| Formula | System | Functional | Remark | Bader charge on C at the site of attack [e] | Bader charge of the double bond's other C [e] | Bader charge on the O atom of the molecule [e] | AIM charge on the hydrogen atom being transferred [e] |
|---|---|---|---|---|---|---|---|
| amorphous C₉₆H₅₄ (a-C:H, [H] = 36 at.%) | reaction C=C + H2O → C(OH)-CH of one molecule with one C=C bond, at one 1.37 Å bond picked for a low product, with the attacked C bonded to 1 H and 2 C, and the double bond's other C to 3 C at angles of 108° and 127° to the bond, at the transition state | r²SCAN+rVV10 | the glass is a bond-switching model | 0.27 | -0.21 | -1.14 | 0.59 |